Interstitial Ag in AlSb (space group F-43m) was studied in HSE06 (remark: a lower state may be missing; this method missed its lab check), where its maximum stable charge state equals 1 e.
Si-O bond breaking by H2O2(aq), without O-O scission, in SiO2 modeled as a SiF3-OSiH3 cluster (3 extra explicit H2O, [etchant] = 1 M, associative pathway) was studied in ωB97M-V/C-PCM//B3LYP-D4 (remark: this method missed its lab check), where its Int3 adduct free energy vs. free reactants (25 °C) equals 49.4 kJ mol⁻¹, its Gibbs free energy of the fourth transition state (Si-O bond cleavage) relative to the separated reactants at 25 °C equals 62.3 kJ mol⁻¹ and its Gibbs free energy change from the separated reactants to the product complex at 25 °C equals 54.9 kJ mol⁻¹.
Antisite C on the Si sublattice next to the C self-interstitial (C_Si–C_i) in 4H-SiC (4H polytype, charge +1, spin 1/2, on the quasi-cubic site of Si, about Cs symmetry, nucleus: C with 1 C at 1.47 Å and 3 Si at 1.90 to 2.02 Å, 2.34 Å from the atom with the most spin) was studied in DD-PBE0 on HSE06 geometries, where its carbon-13 contact hyperfine coupling equals 51.1 MHz, its axial component b of the carbon-13 hyperfine tensor (A∥ = a + 2b) equals 3.99 MHz and its spin density integrated over the atom's Voronoi cell equals 0.042 electrons.
Within rev-vdW-DF2, the reaction HI* → H* + I* on Rh(111) precovered with 1.3 hfac per nm² (1.57 nm² cell, hfac: hexafluoroacetylacetonate) (remark: this method missed its lab check on clean surfaces' barriers; the saddle is mainly another motion than the bond's breaking) is found to have an activation barrier relative to the adsorbed reactant of 0.04 eV and an activation barrier for the back reaction starting from separately adsorbed products of 1.89 eV.
Ti incorporated on the Y sublattice (Ti_Y) in cubic Y2O3 (Y site in a shell of 6 O, mean radius 2.28 Å, charge states 0 and -1 with net moments of 1 μB and 2 μB respectively) was studied in DD-r2SCAN (remark: the host also self-traps holes; such values missed their lab check), where its vertical emission energy for radiative capture of a hole by the defect in charge state -1 equals 4.48 eV.
the surface reaction HCOOH(ads) → HCO(ads) + OH(ads) on CH2CHCH2-covered Mo(110) (2.7 CH2CHCH2 per nm²) (in-plane cell area 1.12 nm²) was studied in harmonic transition-state theory on r2SCAN+rVV10//rev-vdW-DF2 (remark: the same calculation in rev-vdW-DF2 missed its lab check on clean surfaces' barriers; any barrier to entering the layer is left out), where its log10(reaction probability per collision from the gas) at 300 °C, site blocking by the layer ignored equals 0.0.
Within ωB97M-V//ωB97X-D3(BJ), the gas-phase dissociative electron attachment e⁻ + WCl5(NHtBu) → WCl4(NHtBu) + Cl⁻ (remark: not checked against measurements; far from the other functionals) is found to have a thermodynamic threshold energy at 0 K of -1.82 eV.
Al2SiO5/GaN(0001) interface with a nearby oxygen vacancy (depth 2.5 Å in a-Al2SiO5 from interface 2 (N-face GaN (000-1) against Al2SiO5), site coordinated by 1 Al and 1 Si) was studied in HSE06 (remark: one site in one model; a metastable level; a nearby site is lower; a lower state of another sort isn't counted; not converged with the cell's size; a lower structure may be missing; this method missed its lab check), where its thermodynamic charge transition level ε(+2/+1) referenced to the GaN valence band maximum equals 2.39 eV, its trap level (+2/+1) below E_C of GaN equals 0.82 eV, its thermodynamic transition level ε(+2/+1) relative to the valence band maximum of amorphous Al2SiO5 equals 3.30 eV and its (+2/+1) charge transition level below the CBM of amorphous Al2SiO5 equals 2.41 eV.
A Zn atom (bonded to 4 O; 3.64 Å from the defect) at an O vacancy holding one H (charge -1; as H on metal; the missing O was bonded to 2 In and 2 Zn; nearest metals Zn at 1.7 Å, In at 1.8 Å, Zn at 2.0 Å, In at 2.4 Å and In at 3.5 Å) in non-crystalline In–Ga–Zn oxide with [In]:[Ga]:[Zn] = 2:1:3 was studied in LAK on r2SCAN geometries (remark: such values missed their lab check; a learned potential made the glass; it may ionize in a larger cell; metals trap two of the electrons, and in HSE06 such forms are almost never as stable as charge +1), where its ⁶⁷Zn quadrupole coupling constant (C_Q) equals 15.2 MHz.
Within harmonic transition-state theory on RPBE//rev-vdW-DF2, the dissociation of MoF6* into MoF5* and F* on the Si-terminated (112) surface of tetragonal MoSi2 precovered with 14.5 F atoms/nm² (in-plane cell area 1.24 nm²) (remark: the layer has a lower arrangement that the search missed; the surface itself rearranges; counts from the reactant's rearranged layer; the top may be too high, as its layer is in a higher form than the reactant's; may include a further rebuilding of the surface; any barrier to entering the layer is left out; no saddle was found on the path) is found to have a log10(reaction probability per collision from the gas) at 300 °C, site blocking by the layer ignored of -8.9.
Os incorporated on the Ge sublattice (Os_Ge) in tetragonal GeO2 (charge 0, spin 1, about D2h symmetry, nucleus: Ge with 6 O at 1.86 to 1.93 Å, 2.93 Å from the atom with the most spin, mean of 2 alike) was studied in PBEsol on HSE06 geometries, where its ⁷³Ge quadrupolar coupling constant equals -22.2 MHz and its spin density integrated over the atom's Voronoi cell equals -0.002 electrons.
Within optB88-vdW//rev-vdW-DF2, CH3CHOH on the COD-covered Ru(0001) surface (1.3 COD nm⁻²) (1.59 nm² cell, cod: 1,5-cyclooctadiene) (remark: the same calculation in rev-vdW-DF2 missed its lab check on clean surfaces; the clean surface's cell may differ in width) is found to have a change in adsorption energy relative to the clean surface (positive = weaker binding) of 0.12 eV.